crystal, method, remark, result
InSe(0001) (P6₃/mmc) on a SrHBr(001) substrate, r2SCAN+rVV10 with HSE06 band edges, -, valence band offset E_v(InSe) − E_v(SrHBr) 1.23 eV; conduction band offset E_c(InSe) − E_c(SrHBr) -2.43 eV
ZrN on AlGaAs2(001), r2SCAN meta-GGA, -, interface energy per unit area 1.25 J/m2
In₀.₆₂₅Al₀.₂₅Ga₀.₁₂₅As/InP on a (001) InP substrate, HSE06 + SOC, -, conduction band offset E_c(InP) − E_c(In₀.₆₂₅Al₀.₂₅Ga₀.₁₂₅As) 0.116 eV; valence band offset E_v(In₀.₆₂₅Al₀.₂₅Ga₀.₁₂₅As) − E_v(InP) 0.344 eV; theoretical energy gap of In₀.₆₂₅Al₀.₂₅Ga₀.₁₂₅As 0.924 eV; theoretical energy gap of InP 1.384 eV
TaSe₂ contact to 1L-GaTe, r2SCAN+rVV10 with HSE06 band edges, "this method failed a lab check: a barrier's change between two contacts, against spectra", n-type Schottky barrier 1.664 eV; p-type Schottky barrier 0.459 eV
HfS₂(0001)/cubic GaN(110) interface, r2SCAN+rVV10, -, separation work 0.40 J/m2; shortest nearest-neighbor distance across the interface 2.81 Å; interface dipole potential -0.42 eV
"amorphous ZrO₂/crystalline W₃Zr interface, interfacial oxygen 2 nm⁻²", r2SCAN meta-GGA, a learned potential made the glass; this method failed its lab check, effective work function 3.619 eV
CaP(10-10) on a BP(110) substrate, r2SCAN+rVV10 with HSE06 band edges, -, valence band offset E_v(CaP) − E_v(BP) 0.11 eV; conduction band offset E_c(CaP) − E_c(BP) -0.81 eV
I-42d MgGeP2(110) on I-42d MgSiAs2(110), r2SCAN+rVV10, -, separation work 1.82 J/m2; distance between the closest film and substrate atoms 2.25 Å; interface dipole energy -0.02 eV
B₆P(0001)/hexagonal MoTe₂(0001) interface, r2SCAN+rVV10, -, separation work 0.75 J/m2; shortest nearest-neighbor distance across the interface 2.40 Å; interface dipole potential 0.24 eV
Ru(0001) on Y2Si2O7(110) (thortveitite structure), r2SCAN+rVV10, -, interfacial distance 2.19 Å
LiGa(110) on a MgO(100) substrate, r2SCAN+rVV10 with HSE06 band edges, this method failed a lab check: a barrier's change between two metals on one substrate, n-type Schottky barrier 3.34 eV; p-type Schottky barrier 3.35 eV
TiGe₂ on top of ZnTe(001), r2SCAN meta-GGA, -, interface energy per unit area 0.98 J/m2
VNi₂ on top of 3C-SiC(100), r2SCAN meta-GGA, -, interface energy per unit area 1.58 J/m2
NdZn(111)/Ca₂AsI(0001) interface, r2SCAN+rVV10, this method failed a lab check: work of separation, separation work 0.72 J/m2
YIr on top of GaN(0001), r2SCAN with HSE06 band edges, this method failed its lab check, n-type Schottky barrier 0.62 eV; p-type Schottky barrier 2.53 eV
LaOCl(001) on an YPO₄(110) substrate, r2SCAN+rVV10 with HSE06 band edges, -, valence band offset E_v(LaOCl) − E_v(YPO₄) 0.95 eV; conduction band offset E_c(LaOCl) − E_c(YPO₄) -1.32 eV